Calculated properties

Task: estimate the PBE0-D3(BJ) result for the gas-phase reaction V(NtBu)(NMe2)3 → V(NtBu)H(NMe2)2 + MeN=CH2.
Answer: magnitude of the imaginary frequency at the transition state 210 cm^-1, r‡(C···H), breaking 1.803 Å, r‡(V···N), breaking 2.536 Å and length of the incipient V-H bond at the first-order saddle point 1.694 Å

Task: estimate the PBE0-D3(BJ) result for the gas-phase reaction Te(OMe)2 + H2O → Te(OH)(OMe) + MeOH.
Answer: magnitude of the imaginary frequency at the transition state 304 cm^-1, r‡(O···H), breaking 1.410 Å, r‡(Te···O), breaking 2.178 Å, length of the incipient O-H bond at the first-order saddle point 1.064 Å and length of the incipient Te-O bond at the first-order saddle point 2.215 Å

Q: What does PBE0-D3(BJ) give for the gas-phase reaction InH2(vinyl) → InH3 + C2H2?
A: The magnitude of the imaginary frequency at the transition state is 883 cm^-1, the r‡(C···H), breaking is 1.803 Å, the r‡(In···C), breaking is 2.380 Å and the length of the incipient In-H bond at the first-order saddle point is 1.830 Å.

Q: What does PBE0-D3(BJ) give for the gas-phase reaction Si(OiPr)4 + H2S → Si(OiPr)3(SH) + iPrOH?
A: The magnitude of the imaginary frequency at the transition state is 106 cm^-1, the r‡(S···H), breaking is 1.908 Å, the r‡(Si···O), breaking is 1.796 Å, the length of the incipient O-H bond at the first-order saddle point is 1.026 Å and the length of the incipient Si-S bond at the first-order saddle point is 2.631 Å.

Task: estimate the PBE0-D3(BJ) result for the gas-phase reaction SiF3(NHMe) → SiHF3 + HN=CH2.
Answer: magnitude of the imaginary frequency at the transition state 806 cm^-1, r‡(C···H), breaking 1.880 Å, r‡(Si···N), breaking 1.828 Å and length of the incipient Si-H bond at the first-order saddle point 1.642 Å

Q: What does PBE0-D3(BJ) give for the gas-phase reaction GeH3(NiPr2) → GeH4 + iPrN=CMe2?
A: The magnitude of the imaginary frequency at the transition state is 1080 cm^-1, the r‡(C···H), breaking is 1.443 Å, the r‡(Ge···N), breaking is 2.202 Å and the length of the incipient Ge-H bond at the first-order saddle point is 1.726 Å.

Q: What does PBE0-D3(BJ) give for the gas-phase reaction WHCl3 → WCl2 + HCl?
A: The magnitude of the imaginary frequency at the transition state is 450 cm^-1, the r‡(W···H), breaking is 2.548 Å, the r‡(W···Cl), breaking is 2.573 Å and the length of the incipient Cl-H bond at the first-order saddle point is 1.310 Å.

Q: What does PBE0-D3(BJ) give for the gas-phase reaction InMe2(NEt2) → InMe2(NHEt) + C2H4?
A: The magnitude of the imaginary frequency at the transition state is 1224 cm^-1, the r‡(C···H), breaking is 1.633 Å, the r‡(N···C), breaking is 1.523 Å and the length of the incipient N-H bond at the first-order saddle point is 1.180 Å.

Task: estimate the PBE0-D3(BJ) result for the gas-phase reaction Ti(OiPr)4 + NH3 → Ti(NH2)(OiPr)3 + iPrOH.
Answer: magnitude of the imaginary frequency at the transition state 831 cm^-1, r‡(N···H), breaking 1.363 Å, r‡(Ti···O), breaking 2.131 Å, length of the incipient O-H bond at the first-order saddle point 1.132 Å and length of the incipient Ti-N bond at the first-order saddle point 2.107 Å

Task: estimate the PBE0-D3(BJ) result for the gas-phase reaction Te(iPr)2 + NH3 → Te(iPr)(NH2) + C3H8.
Answer: magnitude of the imaginary frequency at the transition state 1387 cm^-1, r‡(N···H), breaking 1.184 Å, r‡(Te···C), breaking 2.744 Å, length of the incipient C-H bond at the first-order saddle point 1.565 Å and length of the incipient Te-N bond at the first-order saddle point 2.164 Å

Q: What does PBE0-D3(BJ) give for the gas-phase reaction Al(acac)3 + HF → AlF(acac)2 + Hacac (acac: acetylacetonato)?
A: The magnitude of the imaginary frequency at the transition state is 228 cm^-1, the r‡(F···H), breaking is 1.058 Å, the r‡(Al···O), breaking is 2.328 Å, the length of the incipient O-H bond at the first-order saddle point is 1.293 Å and the length of the incipient Al-F bond at the first-order saddle point is 1.947 Å.

Task: estimate the PBE0-D3(BJ) result for the gas-phase reaction AlH2Cp → AlH + CpH (remark: a bond opens before this saddle, over an unknown barrier).
Answer: magnitude of the imaginary frequency at the transition state 737 cm^-1, d(Al–C) at the transition state for the bond being cleaved 2.375 Å, d(Al–H) at the transition state for the bond being cleaved 1.777 Å and transition-state C–H distance for the bond being formed 1.371 Å

Q: What does PBE0-D3(BJ) give for the gas-phase reaction SiMe3(O2CH) → SiHMe3 + CO2?
A: The magnitude of the imaginary frequency at the transition state is 436 cm^-1, the r‡(C···H), breaking is 1.324 Å, the r‡(Si···O), breaking is 2.202 Å and the length of the incipient Si-H bond at the first-order saddle point is 1.700 Å.

Q: What does PBE0-D3(BJ) give for the gas-phase reaction TiCp(NMe2)3 + NH3 → Ti(NH2)(NMe2)3 + CpH?
A: The magnitude of the imaginary frequency at the transition state is 1196 cm^-1, the r‡(N···H), breaking is 1.308 Å, the r‡(Ti···C), breaking is 4.187 Å, the length of the incipient C-H bond at the first-order saddle point is 1.424 Å and the length of the incipient Ti-N bond at the first-order saddle point is 2.055 Å.

Task: estimate the PBE0-D3(BJ) result for the gas-phase reaction Hf(CH3)2Cp2 → Hf(CH2)Cp2 + CH4.
Answer: magnitude of the imaginary frequency at the transition state 1126 cm^-1, d(C–H) at the transition state for the bond being cleaved 1.711 Å, d(Hf–C) at the transition state for the bond being cleaved 2.507 Å and transition-state C–H distance for the bond being formed 1.354 Å

Task: estimate the PBE0-D3(BJ) result for the gas-phase reaction Ir(thd)(chd) + H2 → IrH(chd) + Hthd (chd: 1,3-cyclohexadiene, thd: 2,2,6,6-tetramethyl-3,5-heptanedionato).
Answer: magnitude of the imaginary frequency at the transition state 557 cm^-1, d‡(H···H), breaking bond 0.964 Å, r‡(Ir···O), breaking 3.022 Å, length of the incipient O-H bond at the first-order saddle point 1.409 Å and length of the incipient Ir-H bond at the first-order saddle point 1.696 Å